r2SCAN gives ScRu6Ge6 [P6/mmm] a magnetization M of 0.0 μB per atom. r2SCAN gives Sc₂Ti₂C₃ [C2/m] a magnetization M of 0.0 μB per atom. r2SCAN gives CrMn₆SnN₂ [P4/mmm] a magnetization M of 0.5 μB per atom. r2SCAN+U predicts that ZnMnO(PO4) [C2/c] has a magnetization M of 0.0 μB per atom. r2SCAN predicts that ScFe3Co8Ga4 [R-3m] has a magnetization M of 1.0 μB per atom. r2SCAN+rVV10 predicts that ScNpCl₆ [C2/m] has a magnetization M of 0.5 μB per atom. r2SCAN predicts that ZrVMo [Imma] has a magnetization M of 0.0 μB per atom. r2SCAN+U gives Mn₂OF₃ [Pnma] a magnetization M of 1.5 μB per atom. r2SCAN predicts that Gd₆Al₂SiS₁₄ [P3] has a magnetization M of 0.0 μB per atom. r2SCAN predicts that Ti₅CrFe₄ [P4/mmm] has a magnetization M of 0.1 μB per atom. r2SCAN+U+rVV10 gives Rb₂VBr₆ [Immm] a magnetization M of 0.1 μB per atom. r2SCAN predicts that La4CuZnRh2O12 [P-1] has a magnetization M of 0.1 μB per atom. r2SCAN predicts that RbOsNbO₆ [Cm] has a magnetization M of 0.0 μB per atom. r2SCAN gives Hf₃VMn₈ [Cm] a magnetization M of 0.4 μB per atom. r2SCAN+rVV10 gives C₁₂H₁₂CuN₂O₂S [P1̄] a magnetization M of 0.0 μB per atom. r2SCAN predicts that Cr₅Rh₆Ga [Immm] has a magnetization M of 0.0 μB per atom. r2SCAN predicts that CeAuIn [P6̄2m] has a magnetization M of 0.4 μB per atom. r2SCAN predicts that MnAu₄Ga [P1̄] has a magnetization M of 0.0 μB per atom. r2SCAN+U gives Li3Fe2(PO4)3 [P21/c] a magnetization M of 0.0 μB per atom. r2SCAN gives Cr₆GaGe [Pm3̄] a magnetization M of 0.0 μB per atom. r2SCAN+rVV10 predicts that Ag₄ICl₈ [C2/m] has a magnetization M of 0.0 μB per atom. r2SCAN+U gives KLi₃Fe(C₂O₄)₃ [C2/c] a magnetization M of 0.2 μB per atom. r2SCAN predicts that NpH₃ [Cmc2₁] has a magnetization M of 0.3 μB per atom. r2SCAN+rVV10 predicts that Np₂I₈Br [P1] has a magnetization M of 0.1 μB per atom. r2SCAN gives Sr3IrO6 [P21/c] a magnetization M of 0.0 μB per atom. r2SCAN+U+rVV10 predicts that CsTlCo₂Cl₈ [P1̄] has a magnetization M of 0.0 μB per atom. r2SCAN gives Ni₁₂Al₃Sn [P4/mmm] a magnetization M of 0.2 μB per atom. r2SCAN gives Rb₂CuMgF₆ [P4/mmm] a magnetization M of 0.1 μB per atom. r2SCAN predicts that MnPd₃In₂ [P4/mmm] has a magnetization M of 0.0 μB per atom. r2SCAN predicts that YSc2Zn [Immm] has a magnetization M of 0.0 μB per atom. r2SCAN gives YMgTiS₄ [Imma] a magnetization M of 0.0 μB per atom. r2SCAN gives Ti₅TaAl₂ [Pbam] a magnetization M of 0.0 μB per atom.